{"formula": "Zr2Pd9Cu", "sg": "P4/mmm", "xc": "r2SCAN meta-GGA", "Fermi-level DOS projected onto Zr 4d orbitals (per eV per Zr atom)": 0.26, "Fermi-level DOS projected onto Pd 4d orbitals (per eV per Pd atom)": 0.45, "Fermi-level DOS projected onto Cu 3d orbitals (per eV per Cu atom)": 0.25}
{"formula": "Sr2MgAu4Si3", "sg": "P-4m2", "xc": "r2SCAN meta-GGA", "Fermi-level DOS projected onto Sr 4d orbitals (per eV per Sr atom)": 0.59, "Fermi-level DOS projected onto Au 5d orbitals (per eV per Au atom)": 0.12, "Fermi-level DOS projected onto Si 3p orbitals (per eV per Si atom)": 0.50}